compound	case	functional	remark	band position (harmonic approximation) [cm^-1]
α-cristobalite SiO<sub>2</sub>(101) with a single-silanol density of 4.9 nm⁻²	band of the bend of OH bonded to Si (mixed with the antisymmetric Si-O stretch of O bonded to two Si; the higher in wavenumber of 2 such; one mode per cell) at the reacting site after the step O-SiMe3* + SiH(NMe2)3 → O-SiH(NMe2)2* + SiMe3(NMe2) (earlier: SiMe3(NMe2) binds at O-H and loses NMe2 as HNMe2), 1.6 nm² supercell	DFT-PBEsol	such values missed their lab check in r2SCAN+rVV10; the product may have lower forms	1070